First-principles data

With PBE+D3(BJ), we obtain for substitutional P on the Se site in hexagonal ordered AlSe<sub>0.5</sub>S<sub>0.5</sub> (P-6m2, #187) (-2.25% biaxial strain in the (0001) plane, 1/8 doping) (remark: doubtful: the moment doesn't fit the electron count, so bands are partly filled on this k-mesh) a theoretical largest energy gap near the Fermi level of 0.935 eV and a theoretical HOMO-LUMO gap of 0.000 eV.